* fluorine-functionalized amorphous HfO2 at a coverage of 6.7 F/nm², reaction HfCl4 → HfCl3* + Cl*, cell footprint 1.19 nm², gas pressure set to 10 Pa: transition-state theory on rev-vdW-DF2//r2SCAN+rVV10 (remark: this method missed its lab check on sticking probabilities; a lower path may exist; an unconfirmed saddle; includes a rearrangement of the surface; one patch of a glass that a learned potential made; the product can fall back, so it assumes a further step that takes 1 s; the saddle may be that of another motion; the slab has a lower form; with estimated vibrations) log10 of the net rate per site in s⁻¹, ignoring competing reactions (150 °C) 0.1, log10 of the net rate per site in s⁻¹, ignoring competing reactions (250 °C) -0.9, log10 of the net rate per site in s⁻¹, ignoring competing reactions (350 °C) -2.9, log10 of the net rate per site in s⁻¹, ignoring competing reactions (450 °C) -4.4
* clean TiN(100) surface, reaction Ru(chd)(CO)3 → C9H7O3Ru* + H* (by C-H scission, on the surface's metal atoms; Ru(chd)(CO)3 = tricarbonyl(1,3-cyclohexadiene)ruthenium) at a full inhibitor layer of aniline (bound by aniline → C6H6N* + ½ H2; 4.5 per nm²), less one molecule per cell,, 1.78 nm² surface unit cell: r2SCAN+rVV10 (remark: not checked against measurements; other bonds change too) reaction energy (from the separated reactants to the adsorbed products) 0.95 eV